Q: What does r2SCAN give for C14 Laves phase LuRe$_{2}$?
A: The Re–Re nearest-neighbor distance is 2.60 Å and the Lu–Re nearest-neighbor distance is 3.10 Å.

Task: estimate the r2SCAN+U+rVV10 result for Br$_{5}$Fr$_{2}$Ni (I4mm).
Answer: Ni–Br nearest-neighbor distance 2.41 Å and Fr–Br nearest-neighbor distance 3.74 Å

Q: What does r2SCAN+U give for copper difluoride (C2/m)?
A: The copper 3d occupation number per atom is 9.1, the VBM-referenced center of mass of the occupied Cu 3d partial DOS is -2.71 eV, the fluorine 2p occupation number per atom is 5.7 and the VBM-referenced center of mass of the occupied F 2p partial DOS is -3.03 eV.

Q: What does r2SCAN give for Zr2Fe2Al (Cmmm)?
A: The unscreened plasma energy of the conduction electrons is 3.97 eV, the minimum unscreened plasma energy over polarizations is 2.73 eV, the lowest plasmon energy is 15.63 eV, the solar absorptivity of the opaque material is 42 %, the daylight transmittance of a 10 nm film is 17 % and the hyperbolic window width is 0.00 eV.

Task: estimate the r2SCAN result for CuPd$_{3}$Zn$_{6}$ (P2$_{1}$/m).
Answer: V$_{zz}$(Cu) -1.22 ×10²¹ V/m², η$_{Q}$(Cu) 0.08, magnitude of the Cu quadrupole coupling constant 6.47 MHz and highest Cu NQR frequency 3.24 MHz

Q: What does r2SCAN give for CrNb2Se4 (C2/m)?
A: The volume scaling exponent of the magnetic moment is 0.64 and the hydrostatic bulk modulus is 79.6 GPa.

Task: estimate the r2SCAN+U result for Nb$_{2}$O$_{6}$Ti (C2).
Answer: electronic DOS at the Fermi energy 0.23 per eV per atom

Task: estimate the r2SCAN result for O$_{7}$Rb$_{3}$ScSi$_{2}$ (P6$_{3}$/mmc).
Answer: Si–O nearest-neighbor distance 1.63 Å, Sc–O nearest-neighbor distance 2.15 Å and Rb–O nearest-neighbor distance 2.80 Å

Task: estimate the r2SCAN result for AsCoSn (Pmn2$_{1}$).
Answer: E$_{f}$ -0.05 eV atom⁻¹

Task: estimate the r2SCAN+rVV10 result for RbIn3Br6 (P21/c).
Answer: V$_{zz}$(Rb) -2.92 ×10²¹ V/m², η$_{Q}$(Rb) 0.97, magnitude of the Rb quadrupole coupling constant 9.42 MHz and highest Rb NQR frequency 5.39 MHz

Q: What does r2SCAN give for C$_{2}$Nb$_{5}$ (C2/c)?
A: The ω$_{p}$ is 2.58 eV, the rms band velocity at the Fermi level is 2.58 ×10⁵ m/s, the electrical resistivity times electron MFP is 20.8 ×10⁻¹⁶ Ω m², the minimum unscreened plasma frequency is 2.31 eV, the maximum plasma energy ħω_p is 2.79 eV and the ρλ product along the best axis is 17.4 ×10⁻¹⁶ Ω m².

Q: What does r2SCAN shifted to the HSE06 gap give for Cs2K2Au2O (C2/m)?
A: The theoretical offset of the absorption onset above the band gap is 0.40 eV, the direct absorption edge (α = 10 μm⁻¹) is 2.67 eV, the direct absorption coefficient at 589 nm is 0.00 per μm and the ideal PCE at 0.5 μm absorber thickness (direct transitions only) is 15.2 %.

Q: What does r2SCAN give for Pr8B7Cl7 (P-1)?
A: The ω$_{p}$ is 0.97 eV, the rms band velocity at the Fermi level is 1.80 ×10⁵ m/s, the electrical resistivity times electron MFP is 103 ×10⁻¹⁶ Ω m², the minimum unscreened plasma frequency is 0.44 eV, the maximum plasma energy ħω_p is 1.30 eV and the ρλ product along the best axis is 62.3 ×10⁻¹⁶ Ω m².

Q: What does r2SCAN give for F$_{7}$Fr$_{3}$Rh (P4/mbm)?
A: The Rh–F nearest-neighbor distance is 1.90 Å and the Fr–F nearest-neighbor distance is 3.04 Å.

Task: estimate the r2SCAN result for FeRu$_{2}$V (P4/mmm).
Answer: maximum spin moment within an atomic sphere 3.39 Bohr magnetons

Task: estimate the r2SCAN result for ordered Ba$_{0.5}$Sr$_{0.5}$Si$_{2}$ (C222$_{1}$).
Answer: V$_{zz}$(Ba) 4.42 ×10²¹ V/m², η$_{Q}$(Ba) 0.09, magnitude of the Ba quadrupole coupling constant 25.2 MHz, highest Ba NQR frequency 12.6 MHz, V$_{zz}$(Sr) 2.46 ×10²¹ V/m² and η$_{Q}$(Sr) 0.01

Q: What does r2SCAN give for MgAg3ZnAl (Cmcm)?
A: The C$_{11}$ is 106 GPa, the C$_{12}$ is 91.5 GPa, the C$_{13}$ is 74.9 GPa, the C$_{22}$ is 101 GPa, the C$_{23}$ is 84.3 GPa and the C$_{33}$ is 116 GPa.

Q: What does r2SCAN+rVV10 give for Ce$_{3}$NpS$_{8}$Tl$_{4}$ (R$\bar{3}$m)?
A: The opposite-spin valence band edge below the VBM is 0.43 eV and the conduction band edge splitting ΔE$_{c}$ between spin channels is 0.23 eV.

Task: estimate the r2SCAN result for CsSi3O6(OH) (P212121).
Answer: average Cs Bader charge 0.92 e, average H Bader charge 0.67 e, average Si Bader charge 3.34 e and average O Bader charge -1.66 e

Q: What does r2SCAN+rVV10 give for C$_{4}$H$_{6}$N$_{2}$O$_{7}$SSr (P$\bar{1}$)?
A: The B/G is 2.57, the longitudinal elastic wave velocity (v$_{l}$) is 4.47 km s⁻¹, the transverse wave speed c$_{T}$ is 2.26 km s⁻¹, the Debye sound velocity v$_{D}$ is 2.53 km s⁻¹, the Debye characteristic temperature is 341 K and the minimum lattice contribution to the thermal conductivity is 1.0 W/m·K.

Q: What does r2SCAN give for Ba4Bi3ZnO12 (Im-3m)?
A: The interband part of Im ε(ω) at a photon energy of 0.5 eV is 0.00, the interband part of Im ε(ω) at a photon energy of 0.75 eV is 0.20, the interband part of Im ε(ω) at a photon energy of 1 eV is 0.82, the interband part of Im ε(ω) at a photon energy of 1.25 eV is 0.46, the interband part of Im ε(ω) at a photon energy of 1.5 eV is 0.20 and the interband part of Im ε(ω) at a photon energy of 2 eV is 0.87.

Task: estimate the r2SCAN result for Ga$_{2}$LaPt$_{2}$ (I4/mmm).
Answer: ω$_{p}$ 5.52 eV, rms band velocity at the Fermi level 6.12 ×10⁵ m/s, electrical resistivity times electron MFP 10.4 ×10⁻¹⁶ Ω m², minimum unscreened plasma frequency 3.56 eV, maximum plasma energy ħω_p 6.28 eV and ρλ product along the best axis 8.18 ×10⁻¹⁶ Ω m²

Q: What does r2SCAN+rVV10 give for ordered W$_{0.25}$Mo$_{0.75}$Te$_{0.5}$SeS$_{0.5}$ (P3m1)?
A: The electronic DOS at the Fermi energy is 0.062 per eV per atom.

Q: What does r2SCAN+rVV10 give for Hf$_{3}$Se$_{2}$ (I4/mmm)?
A: The absorption cross section per particle volume (C$_{abs}$/V) for a small sphere immersed in water, 400 to 700 nm is 13 μm²/μm³ and the absorption cross section per particle volume (C$_{abs}$/V) for a small sphere immersed in water, 700 to 1350 nm is 6.2 μm²/μm³.

Task: estimate the r2SCAN+rVV10 result for Cl$_{5}$RhSr$_{5}$ (C2/m).
Answer: Bader volume averaged over Sr sites 21.2 Å^3, Bader volume averaged over Rh sites 52.1 Å^3 and Bader volume averaged over Cl sites 36.3 Å^3

Task: estimate the r2SCAN result for Ti$_{2}$V$_{3}$W$_{2}$ (R$\bar{3}$m).
Answer: average Ti Bader charge 1.06 e, average V Bader charge 0.08 e and average W Bader charge -1.18 e

Task: estimate the r2SCAN shifted to the HSE06 gap result for BaF$_{6}$InLi (P$\bar{3}$1c).
Answer: direct absorption edge (α = 1 μm⁻¹) 8.05 eV, theoretical offset of the absorption onset above the band gap 0.31 eV, direct absorption edge (α = 10 μm⁻¹) 8.43 eV, direct absorption coefficient at 589 nm 0.00 per μm and ideal PCE at 0.5 μm absorber thickness (direct transitions only) 0.0 %

Q: What does r2SCAN give for TiZn12 (I4/mmm)?
A: The titanium 3d occupation number per atom is 3.3, the Ti 3d-band center vs. E$_{F}$ (occupied states) is -1.27 eV, the zinc 3d occupation number per atom is 10 and the Zn 3d-band center vs. E$_{F}$ (occupied states) is -8.03 eV.

Task: estimate the r2SCAN+rVV10 result for Rb$_{3}$S$_{8}$TlW$_{2}$ (P$\bar{3}$m1).
Answer: sulfur 3p occupation number per atom 4.6 and VBM-referenced center of mass of the occupied S 3p partial DOS -1.91 eV

Task: estimate the r2SCAN+rVV10 result for AcS$_{3}$Sb (P2$_{1}$/m).
Answer: ΔE(VB1–VB2) 0.16 eV

Q: What does r2SCAN give for Li4ZnSe3 (Cc)?
A: The Bader volume averaged over Li sites is 3.8 Å^3, the Bader volume averaged over Zn sites is 15.6 Å^3 and the Bader volume averaged over Se sites is 42.7 Å^3.

Task: estimate the r2SCAN result for Sr3GeN3 (R-3).
Answer: hole effective mass in the ab plane 2.6 mₑ and m*$_{h}$,∥c 0.51 mₑ